Calculated properties

The band of the O-H stretch of weakly hydrogen-bonded OH bonded to Si (the lower in wavenumber of 2 such; 3 modes per cell) at the reacting site before the step O-SiMe3* + BCl3 → O-BCl2* + SiMe3Cl (earlier: SiMe3(NMe2) binds at O-H and loses NMe2 as HNMe2) on α-cristobalite SiO2(101) with 4.9 single silanols per nm² (1.6 nm² cell) was studied in r2SCAN+rVV10 (remark: such values missed their lab check in r2SCAN+rVV10), where its intensity-weighted ⟨ν̃_harm⟩ equals 3692 cm^-1 and its harmonic wavenumber ν̃ of the deuterated analogue (D instead of H) equals 2689 cm^-1.